Simulation summary

Cu2CdGeSe3Te (Cm), -1% uniaxial strain along [010]; vdW-DF3-opt2; strain energy per atom 0.540 meV/atom; tension-positive uniaxial stress -0.572 GPa
Al2 As3 In5 P4 (R3m, No. 160), (0001) plane strained biaxially by +0.8%; GGA-PBEsol; strain energy per atom 1.361 meV/atom; average of the two in-plane principal stresses (tension taken as positive) 1.078 GPa